Calculated properties

r2SCAN gives KCoFeO4 (Cc) a cell volume per atom of 16.0 Å³ per atom. r2SCAN predicts that Ra2YAuO6 (Fm-3m) has a calculated density of 9.08 g/cm3, a decomposition energy ΔE_d (compound minus competing phases) of -24 meV per atom and a cohesive energy E_c of 5.00 eV per atom.